First-principles data

1. Co2PdNi2 in R-3m: EAM (force field) volume 12.0 Å³ per atom
2. tetragonal BaLaCo2O6 in P4/mmm, no spin: GGA-PBEsol volume 11.1 Å³ per atom
3. orthorhombic W2Nb in Fmmm: PET-OMat-S (machine-learned potential) volume 16.8 Å³ per atom
4. tetragonal Fe6PtNi5 in P4/mmm, +1.6% uniaxial strain along [110]: EAM (force field) volume 11.5 Å³ per atom